Calculated properties

compound, space group, system, method, remark, result, observed
SbSeCl, P3m1, -, r²SCAN+D3(BJ), -, mean atomic volume 28.0 A^3/atom, -
Ni2CuGa4 intermetallic, "I4/mmm, #139", -, PBEsol, -, density of states within about 0.2 eV of the Fermi energy 0.360 states/eV per atom; G_VRH 45.62 GPa; VRH Young's modulus 123.0 GPa; stiffness matrix element C11 161.2 GPa; stiffness matrix element C12 122.6 GPa; stiffness matrix element C13 117.5 GPa, -
Sr2CaSbBrCl2, P4/mmm, -, HSE06, -, theoretical E_gap 2.33 eV, -
IrPt, Pmma, -, MACE-MPA-0 (machine-learned potential), -, mean atomic volume 15.1 A^3/atom, -
Y2Si2O7, "Fd-3m, #227", -, HSE06, -, theoretical E_gap 6.73 eV, -
Ga3B2P3Sb2, "R3m, #160", -, r2SCAN, without LO-TO splitting, maximum zone-center phonon frequency (no LO-TO splitting) 677 cm^-1, -
SrCuO6I, P312, -, HISS, -, G_VRH 53.96 GPa; VRH Young's modulus 138.7 GPa; stiffness matrix element C11 231.2 GPa; stiffness matrix element C12 96.40 GPa; stiffness matrix element C13 58.32 GPa; stiffness matrix element C33 132.2 GPa, -
Sc2MnFeAu8 intermetallic, "I4/mmm, #139", -, optB86b-vdW+SOC, -, magnetic moment per atom 0.59 μB per atom, -
Ge3Si2C, "P3m1, #156", (11-20) plane strained biaxially by +2.4%, r²SCAN+SOC, -, density of states within about 0.2 eV of the Fermi energy 0.064 states/eV per atom; energy relative to the unstrained structure 13.62 meV per atom; mean in-plane stress (negative in compression) 4.823 GPa, -
Ga4SiO8, "C2/m, #12", (001) plane strained biaxially by +1.5%, r²SCAN+D4, -, theoretical E_gap 3.19 eV, -
CuAl5 intermetallic, "C2/m, #12", -, EAM (force field), -, highest Γ-point phonon frequency of the simulation cell 312.6 cm^-1, -
beta-V2O5, -, (001) plane strained biaxially by -2.4%, PET-OMAD-S+D3(BJ) (machine-learned potential), -, energy relative to the unstrained structure 10.77 meV per atom; mean in-plane stress (negative in compression) -6.594 GPa, -
Li3Cl2At, "Imm2, #44", -, r2SCAN, -, mean atomic volume 24.9 A^3/atom, -
TaWIr6 intermetallic, "P-6m2, #187", -, PBEsol, without LO-TO splitting, maximum zone-center phonon frequency (no LO-TO splitting) 210 cm^-1, -
Mg4Au2In intermetallic, "R-3m, #166", -, PET-MAD-S 1.6 (machine-learned potential), -, ΔE_f -0.42 eV atom⁻¹, -
InGa5AlSb7, R3m, -, PBEsol, -, stiffness matrix element C44 25.33 GPa; isotropic Poisson ratio (VRH) 0.263; Vickers hardness H_V from an empirical formula 4.244 GPa; longitudinal wave velocity of the polycrystalline aggregate 4.021 km s⁻¹; aggregate shear-wave velocity V_S 2.280 km s⁻¹; Debye temperature (elastic) 244.4 K, -
beryllium lead tin telluride BePb2Sn3Te6, "C2/m, #12", -, PET-OMat-S (machine-learned potential), -, bulk modulus K 26 GPa, -
CdPb4TeSe4, "I4/m, #87", -, r2SCAN, -, density ρ 7.843 g/cm^3; mean nearest-neighbour (NN) spacing 2.957 angstrom; unit-cell parameter a 9.760 angstrom; length of lattice vector c 6.155 angstrom; Te–neighbour distance averaged over the 6 closest atoms 3.145 angstrom; Se–neighbour distance averaged over the 6 closest atoms 3.073 angstrom, -
WPt intermetallic, "Pmma, #51", with the lattice vectors of VPt, r2SCAN, -, mean nearest-neighbour (NN) spacing 2.683 angstrom; average nearest-neighbor distance at the 12-coordinate W site 2.710 angstrom, -
AlCdSiN3, "P2_1, #4", -, HSE06, -, lowest ω_opt(Γ) (< 0 if imaginary) 115.4 cm^-1, -
NbW3 intermetallic, "Fm-3m, #225", -, LDA, -, ΔE_f -0.08 eV atom⁻¹, -
ordered AlP0.5As0.25Sb0.25, "P3m1, #156", -, PBEsol, -, aggregate shear-wave velocity V_S 3.350 km s⁻¹; Debye temperature (elastic) 390.6 K, -
chalcopyrite CdGeP2, "I-42d, #122", (001) plane strained biaxially by -1%, PBE0, -, lowest ω_opt(Γ) (< 0 if imaginary) 66.94 cm^-1, -
FrKCl2, R-3m, -, revPBE0+SOC, -, theoretical smallest direct gap 6.657 eV, -
ScRhCuAu intermetallic, "Pmmm, #47", -, r2SCAN, -, density ρ 11.14 g/cm^3; mean nearest-neighbour (NN) spacing 2.688 angstrom; unit-cell parameter a 3.739 angstrom; lattice constant b 3.863 angstrom; length of lattice vector c 4.215 angstrom; average nearest-neighbor distance at the 12-coordinate Cu site 2.788 angstrom, -
sodium lanthanum tantalum sulfide NaLa2TaS6, "P2_1/c, #14", -, MACE-MPA-0+D3(BJ) (machine-learned potential), -, Debye temperature (elastic) 291.0 K, -
Na2SnTeO6, R3, -1% uniaxial strain along [0001], LDA, -, theoretical E_gap 2.59 eV, -
rubidium lithium sulfide RbLiS, "F-43m, #216", -, r2SCAN, -, ΔE_f -1.02 eV atom⁻¹, -
orthorhombic GaLaO3, -, -, HSE06, -, lowest ω_opt(Γ) (< 0 if imaginary) 77.29 cm^-1, -
gallium nitride GaN, "R3m, #160", (0001) plane strained biaxially by +1.6%, DD-PBE0, -, theoretical smallest direct gap 2.934 eV, "unstrained GaN (wurtzite, P63mc): band gap 3.5 eV (300 K)"
CuPt-ordered GaP0.5As0.5, "R3m, #160", -, MACE-MPA-0 (machine-learned potential), -, mean atomic volume 22.2 A^3/atom, -
Ti3Cu4 intermetallic, "I4/mmm, #139", "+2% equibiaxial strain in (001), other strain components zero", HSE06, -, theoretical E_gap 0.00 eV, -